r2SCAN+rVV10 run on AlN(10-10), with one F on each top Al and one H on each top N, after adsorbing 1.1 HF per nm², 0.93 nm² cell finished: highest occupied energy level in the top half of the slab with respect to vacuum = -8.56 eV, conduction band minimum of the slab's upper half relative to vacuum = -3.30 eV
HSE06 run on β-Si₃N₄, iron on the silicon site (Fe_{Si}), charge -2, spin 2, about Cs symmetry, nucleus: Fe with 4 N at 1.95 to 1.97 Å, part of the defect and with the most spin (remark: transition-metal guests' couplings missed their lab check; the orbital term is left out, and may be large) finished: ⁵⁷Fe hyperfine principal value of smallest magnitude = -7.54 MHz, ⁵⁷Fe hyperfine principal value of intermediate magnitude = -10.8 MHz, largest-magnitude principal value of the ⁵⁷Fe hyperfine tensor = -25.6 MHz, core spin-polarisation part of the isotropic HFCC a_iso of ⁵⁷Fe = -28.9 MHz
r²SCAN run on wurtzite Al₀.₇₅Sc₀.₂₅N alloyed with Y at 8.33% of the cation sites, (0001) thin film under +2% biaxial strain, one quasirandom Al₃₂Sc₁₂Y₄N₄₈ supercell, monodomain state (remark: not checked against measurements) finished: piezoelectric coefficient e33 = 2.84 C/m², piezoelectric coefficient e31 = -0.66 C/m², piezoelectric coefficient e15 = -0.16 C/m², piezoelectric stress constant e31,f of a clamped thin film = -2.49 C/m²
r2SCAN+rVV10 run on slab model of the orthorhombic Pca21 HfO₂ (010) surface (free-standing, 2 cation layers), c-axis polarization, substitution of 2 F for one O on both sides of the slab (2 per side, cell area 26 Å²) (remark: not checked against measurements; the film left that phase as it relaxed, and what it became depends on the search) finished: percent change in the distance between cation planes 1 and 2 with respect to the bulk (counting inward from each surface and averaging the two) = 20.4 %
PBEsol ΔSCF on r2SCAN+rVV10 geometries run on bare RuAl(110), Cl atom (bonded to W, and to Al and Ru of the surface) of intact adsorbed WOCl4, coverage 1.00 per nm² (remark: not checked against measurements; at best metastable, as a reacted form is lower) finished: BE(Cl 2p3/2) + Φ(adsorbate-free surface) − BE(Cl 2p3/2, Cl bonded to W in WOCl₄ gas) = -2.58 eV
RPBE//rev-vdW-DF2 run on splitting of CHCHCC* into C₂H₂* + C2* on the mixed aluminum/iridium-terminated IrAl(110) surface finished: intrinsic activation energy of the surface step, from the adsorbed reactant = 1.42 eV
scalar-relativistic CCSD(T) run on Na–Ti pair (neutral atoms, isolated), lowest electronic state found, unrestricted calculation (remark: unlike r2SCAN's) finished: net number of unpaired spins at a separation of 1 Å = 1
ωB97M-V/SMD//B3LYP-D4 run on aqueous-phase oxidation of In(OH)₂(H₂O)-NH₂ (a model cluster for InN) with Br₂ at the In-N bond, 3 additional explicit water molecules, 1 M etchant, stepwise oxidation (remark: this method missed its lab check; rough, as its top isn't a saddle; the metal has fewer neighbors than in many solids, so may react far more easily than its film; the metal may hold too few waters; ωB97M-V's barriers on metals are below measured ones) finished: gas-phase electronic contribution to ΔG‡ at 25 °C = -115.1 kJ mol⁻¹, implicit-solvent correction to the activation free energy at 25 °C = 113.6 kJ mol⁻¹, ZPE contribution to ΔG‡ at 25 °C = 6.5 kJ mol⁻¹, thermal enthalpy contribution to ΔG‡ at 25 °C = -5.0 kJ mol⁻¹, entropic contribution (−TΔS‡) to the Gibbs free energy of activation at 25 °C = 65.8 kJ mol⁻¹
PBE0-D3(BJ)//ωB97X-D3(BJ) run on gas-phase dissociative ionization e⁻ + Si(O)HMe → Si(O)H⁺ (rearranged) + CH3 + 2 e⁻ (remark: not checked against measurements) finished: 0 K thermochemical threshold energy = 9.88 eV
r2SCAN + SOC + Boltzmann transport with a constant mean free path run on As1 Ir1 La1 in I4₁md, geometry optimized at the r²SCAN level (remark: not checked against measurements) finished: [ρ(B) − ρ(0)]/ρ(0) (orbital, B ⊥ J, mean of three axes, Bλ = 100 T nm) = 2.0 %, [ρ(B) − ρ(0)]/ρ(0) (orbital, B ⊥ J, mean of three axes, Bλ = 1000 T nm) = 48 %, orbital magnetoresistance with field parallel to current (average of three axes, B times mean free path = 100 T nm) = 0.52 %, orbital magnetoresistance with field parallel to current (average of three axes, B times mean free path = 1000 T nm) = 10 %
ωB97X-D3(BJ) run on gaseous NbOBr3⁻, doublet, anion of: tribromooxoniobium finished: Hirshfeld charge on Nb = 0.52 e, Hirshfeld charge on O = -0.45 e, least positive bromine partial atomic charge (Hirshfeld) = -0.37 e, max. Hirshfeld charge on one Br atom = -0.34 e, Hirshfeld Nα − Nβ for the Nb atom = 0.83, Hirshfeld Nα − Nβ for the O atom = -0.02
r2SCAN+rVV10 run on neodymium-doped HfO₂ in the polar Pca2_1 phase, Nd on 12.5% of cation sites with compensating V_O on 3.12% of O sites, fully relaxed, single Hf₂₈Nd₄O₆₂ SQS (remark: not checked against measurements; the polar phase is strongly distorted) finished: bulk modulus K (VRH) = 204 GPa, VRH shear modulus = 93 GPa
DD-PBE0 on r2SCAN geometries run on additional rhodium atom in the amorphous HfSiO₄ matrix, Fermi level at the middle of the band gap (remark: not checked against measurements; a learned potential made the glass) finished: energetically favored charge state = 1 e
r2SCAN-D4//ωB97X-D3(BJ) run on gas-phase dissociation Mo(NtBu)2Me → Mo(NtBu)2 + CH3 (remark: not checked against measurements; a ground state's spin is unsure) finished: 0 K bond dissociation energy = 2.81 eV
HSE06 ΔSCF on r2SCAN geometries run on InGaZnO₄ quenched into the amorphous state at 3 K ps⁻¹, In atom (with a share of the trapped electrons; neighbours O at 2.10, 2.16 and 2.29 Å; nearest metal Ga at 2.80 Å; 1.72 Å from the defect) at an O vacancy holding one H (charge -1; as H on metal; the missing O was bonded to 1 In, 1 Ga and 1 Zn; nearest metals In at 1.7 Å, Ga at 1.8 Å, Zn at 2.1 Å, Zn at 2.8 Å and Ga at 3.1 Å) (remark: not checked against measurements; a learned potential made the glass; metals trap two of the electrons, and in HSE06 such forms are almost never as stable as charge +1; without the cell's charged background, about 0.2 eV higher per unit of positive charge) finished: ΔBE(In 3d) relative to the In mean in the defect-free film = -0.08 eV
HSE06-D3(BJ)//r2SCAN+rVV10 run on (2×1) Si(100) with one fluorine atom chemisorbed on each atom of the surface dimers, etch step (*Ge)2(*SiF)SiF + HF(g) → (*Ge)(*SiF)SiF2 + *GeH (HF breaking the Si-Ge back bond; Ge in place of two of the site's Si neighbours), 1.18 nm² surface cell (remark: its k-points omit Γ, so the gap may be too wide) finished: theoretical E_gap (thin slab, incl. surface states, before reaction) = 1.88 eV, position of the slab's highest filled level prior to reaction, with the vacuum level set to zero = -7.07 eV, LUMO level of the slab before the etch step (E_vac = 0) = -5.19 eV, theoretical thin-slab band gap including surface states at the transition state = 1.72 eV, theoretical thin-slab energy gap with the products still on the surface, taking surface states into account = 1.98 eV